r2SCAN+rVV10 predicts that an adatom of H on free-standing monolayer h-BN (remark: the conduction band edge is a weakly bound state; such values missed their lab check) has a (1+/0) level's depth below the conduction band minimum of 3.23 eV and a (0/1−) level's depth below the conduction band minimum of 2.82 eV.
PBE0-D3(BJ)//ωB97X-D3(BJ) predicts that the gas-phase insertion MoF6 + SiCl2 → Mo(SiCl2F)F5 (remark: the same calculation in ωB97M-V missed its lab check on transition metals' reaction enthalpies; a species has a lower, rearranged form) has a ΔH_rxn at 298 K of -190.0 kJ mol⁻¹.
r2SCAN on HSE06 geometries gives the P-vacancy pair (P_Si–V_Si) in 4H-silicon carbide (4H polytype, charge -2, spin 1/2, on the hexagonal site of Si and the quasi-cubic site of Si, about C1 symmetry, nucleus: C with 3 Si at 1.83 Å, with the most spin) a local spin population from Voronoi analysis of 0.627 electrons.
HSE06 on r2SCAN geometries gives InGaZnO4 (R3m) containing 3.1×10²¹ cm⁻³ of W_In defects (25% of In sites) (periodically doped crystal, Ga and Zn segregated by layer, neutral dopants, cell held at the pristine r2SCAN size and shape, no spin-orbit interaction) (remark: not checked against measurements; one dopant per cell can't show mixed charge states; dopant states pin the Fermi level, so the carrier count is an estimate) a free-electron density normalized to the dopant density (n/N_dop) of 0.02.
r²SCAN gives the Σ5 (210)[001] symmetric tilt grain boundary in fcc Al (pulled along its normal at 0 K with the lateral lattice held, 32-site bicrystal 4.0 Å across at its narrowest with boundaries 15 Å apart, 450 eV cutoff, strain counted from the clean bicrystal's length) (remark: not fully relaxed) a largest void radius at 18% strain (measured to the nearest nucleus) of 3.2 Å and a largest lateral slip between neighbouring atoms (at 18% strain) of 0.5 Å.
r2SCAN+rVV10 + harmonic transition-state theory on rescaled rev-vdW-DF2 geometries and vibrations predicts that outdiffusion of hydrogen at the RuAl(100) surface with Al termination (initial state: most stable subsurface site down to 2.15 Å, final state: most stable surface site, 1.4 H atoms nm⁻², tunneling excluded) (remark: not checked against measurements; has an imaginary mode, so a lower structure may lie near) has a log10 k (k in s⁻¹) at 200 °C of 4.5, a log10 k (k in s⁻¹) at 300 °C of 5.6 and a log10 k (k in s⁻¹) at 400 °C of 6.4.
CCSD(T)//ωB97X-D3(BJ) predicts that gaseous BCl3(PH3) (name: trichloro(phosphine)boron) (remark: not checked against measurements) has a vertical ionization energy of 10.60 eV, an adiabatic electron affinity (AEA) of 0.57 eV and a VDE (anion) of 1.93 eV.
LDA predicts that monoclinic (P21/c) HfO2 with Sr on 3.12% of the cation sites and compensating vacancies on 1.56% of the O sites (clamped to the polar phase's (111) plane at -2% biaxial strain, in its own lowest orientation, one quasi-random Hf31SrO63 cell) (remark: not checked against measurements; the monoclinic phase is strongly distorted) has a pseudocubic short-axis length of 4.997 Å, a bpc (apc ≤ bpc ≤ cpc) of 5.091 Å and a maximum pseudocubic lattice parameter of 5.280 Å.
B2GP-PLYP-D3(BJ)//ωB97X-D3(BJ) gives gaseous CuF (name: copper monofluoride) (remark: not checked against measurements) a vertical electron affinity of 1.25 eV, an adiabatic electron affinity (AEA) of 1.25 eV and a VDE (anion) of 1.37 eV.
DD-PBE0 on HSE06 geometries predicts that N on O's site next to interstitial H in alpha-quartz SiO2 (space group P3221) (charge -1, spin 1/2, about C1 symmetry, nucleus: Si with 4 O at 1.59 to 1.62 Å, 3.85 Å from the atom with the most spin) (remark: this charge is never the stable one) has a local spin population from Voronoi analysis of 0.011 electrons.
HSE predicts that interstitial oxygen in low-density amorphous InGaZnO4 (4.75 g/cm³) (at a site where it rests at charge 0 as a peroxide ion, with O bonded to Ga at 1.90 Å, In at 2.28 Å, and O bonded to Zn at 2.15 Å, In at 2.25 Å, In at 2.26 Å, Fermi level at the conduction band minimum, against ½O2) (remark: a learned potential made the glass; not checked against measurements, and a related check on crystals missed; a single hole may be bound too weakly; one site in one model) has an E^f (q = -1) of 0.16 eV.
HSE06 on r2SCAN geometries predicts that an O atom (bonded to 2 In and 1 Ga; 3.37 Å from the defect) at interstitial H (charge -1; as a hydroxyl; nearest metals In at 2.4 Å, In at 2.5 Å, Ga at 2.6 Å, Zn at 2.7 Å and Zn at 2.8 Å) in a-InGaZnO (In:Ga:Zn = 3:1:2) (remark: such values missed their lab check; a learned potential made the glass; metals trap two of the electrons, and in HSE06 such forms are almost never as stable as charge +1) has a C_Q(¹⁷O) of 4.54 MHz.